DFT results

compound	space group	method	result	experiment
Hg$_5$S$_2$Se$_2$Te	R3m	r2SCAN meta-GGA	density 7.681 g/cm³; mean distance to the nearest neighbour 2.627 Å; lattice constant a 4.351 Å; lattice constant c 53.51 Å; mean distance from the Hg site to its 4 nearest neighbours 2.672 Å	-
AgIr2CuAl4	P4mm	r2SCAN meta-GGA	density 9.823 g/cm³; mean distance to the nearest neighbour 2.594 Å; lattice constant a 2.944 Å; lattice constant c 12.94 Å; mean distance from the Ag site to its 14 nearest neighbours 2.938 Å	-
TlI	Fm-3m	r2SCAN meta-GGA	density 6.276 g/cm³; mean distance to the nearest neighbour 3.526 Å; lattice constant a 7.052 Å; mean distance from the I site to its 6 nearest neighbours 3.526 Å	TlI (yellow rhombic, Cmcm): density 7.1 g/cm³
BiIn$_2$P	P$\bar{4}$m2	r2SCAN meta-GGA	density 6.162 g/cm³; mean distance to the nearest neighbour 2.686 Å; mean distance from P to its 4 nearest neighbours 2.628 Å; mean distance from Bi to its 4 nearest neighbours 2.860 Å	-
Sn$_3$Ge$_3$Se$_2$Te$_4$	Cm	r2SCAN+rVV10	density 6.097 g/cm³	-
AlIn$_3$PSb$_3$	Amm2	r2SCAN meta-GGA	density 5.105 g/cm³; mean distance to the nearest neighbour 2.625 Å; lattice constant a 4.447 Å; lattice constant b 8.910 Å; lattice constant c 12.60 Å; mean distance from the P site to its 4 nearest neighbours 2.612 Å	-
In$_2$N	I4$_1$/amd	r2SCAN meta-GGA	density 7.624 g/cm³; mean distance to the nearest neighbour 2.241 Å; lattice constant a 4.982 Å; lattice constant c 8.551 Å; mean distance from the In site to its 3 nearest neighbours 2.409 Å	-
TiSnPtS6	P3m1	r2SCAN+D3(BJ)	density 5.010 g/cm³; mean distance to the nearest neighbour 2.458 Å; lattice constant a 3.542 Å; lattice constant c 16.90 Å; mean distance from the S site to its 3 nearest neighbours 2.458 Å	-